First-principles data

vapor-phase elimination of atomic O from NbO2Br to give NbOBr
functional: CCSD(T)//ωB97X-D3(BJ)
remark: not checked against measurements; some of this molecule's thresholds have a large triples correction
bond dissociation energy at 0 K: 6.87 eV

single Cu adatom on Mo(110) with 0.25 ML Au substituted into the top layer
functional: RPBE
remark: the same calculation in r2SCAN+rVV10 missed its lab check on metal adatoms; the added element's arrangement is assumed
atomic adsorption energy with respect to the isolated atom (negative means binding): -2.916 eV

InGaZnO4 (R3m) with Y on 25% of the Zn sites (3.1×10²¹ cm⁻³), crystal with Ga and Zn in separate layers, periodic array of neutral dopants, at the undoped r2SCAN lattice, no spin-orbit coupling
functional: HSE06 on r2SCAN geometries
remark: not checked against measurements
host-core-aligned shift of the conduction band minimum (CBM) with doping: -0.270 eV
spectral weight retained by the conduction band edge: 93 %
yttrium character of the conduction band edge: 3.0 %

diamond cubic silicon, substitutional niobium (NbSi), total spin moment of 0 μB in the +1 charge state and 1 μB in the 0 charge state
functional: DD-r2SCAN
remark: such values missed their lab check
lattice relaxation energy in charge state +1, starting from the relaxed structure of charge state 0: 0.29 eV
lattice relaxation energy in charge state 0, starting from the relaxed structure of charge state +1: 0.34 eV

Cu (space group Fm-3m), interstitial S at the 1/2⟨110⟩ 60° dislocation, Burgers vector 1/2⟨110⟩, line along ⟨110⟩, glide plane (111), one defect per 7.6 Å of line
functional: r2SCAN on PBEsol geometries
remark: this method missed its lab check
dislocation binding energy E_b (E_b > 0 means attraction): 1.49 eV

substitutional Si_(1−x)Ga_x (Fd-3m, x = 3.12%, [Ga] = 1.5×10²¹ cm⁻³), regularly spaced neutral dopants, constrained to the pristine r2SCAN cell, no SO coupling
functional: LAK on r2SCAN geometries
remark: not checked against measurements
number of mobile holes per impurity atom: 1

gas-phase ion-pair formation e⁻ + Ru(Me-amd)(CO)2 → Ru(Me-amd)(CO)⁻ + CO⁺ + e⁻, Me-amd: N,N'-dimethylacetamidinato
functional: ωB97M-V//ωB97X-D3(BJ)
remark: not checked against measurements
0 K thermochemical threshold energy: 15.43 eV

gas-phase reaction SiH4 + NH3 → SiH3(NH2) + H2
functional: transition-state theory on PBE0-D3(BJ)
remark: not checked against measurements; the barrier from the reactants' complex may be much higher
log10 of the pseudo-first-order rate constant in s⁻¹ at 100 Pa of co-reactant and 200 °C: -13.8
log10 of the pseudo-first-order rate constant in s⁻¹ at 100 Pa of co-reactant and 300 °C: -10.7
log10 of the pseudo-first-order rate constant in s⁻¹ at 100 Pa of co-reactant and 400 °C: -8.5

F-43m 3C-SiC with Te impurities filling 6.25% of the C sites (N_Te = 3.0×10²¹ cm⁻³), regularly spaced neutral dopants, constrained to the pristine r2SCAN cell, no SO coupling
functional: TASK on r2SCAN geometries
remark: not checked against measurements
number of free electrons per dopant atom: 2

vanadium on S's site in free-standing monolayer 2H-WS2
functional: rev-vdW-DF2
remark: not checked against measurements
E^f[X⁰] with bcc V and α-S as reference states: 4.42 eV

the first intermediate in the aqueous cleavage of the Si-H bond of Si(SiH3)(OH)2-H (a cluster model of silicon) by OH⁻, 3 further explicit waters, etchant at 1 mol/L, associative path; at this point: adduct
functional: ωB97M-V/SMD//B3LYP-D4
Si(central)–H(leaving) Wiberg index: 0.72
IAO partial charge of the central Si: 1.28 e
IAO partial charge of the leaving hydrogen atom: -0.33 e

gaseous Rh(C2H4)(CO)⁺, singlet, cation of: carbonyl(ethylene)rhodium
functional: ωB97X-D3(BJ)
remark: a ground state's spin is unsure
Hirshfeld charge q(Rh): 0.61 e
total Hirshfeld charge of the C2H4 fragment: 0.24 e
Hirshfeld charge of the carbonyl ligand: 0.15 e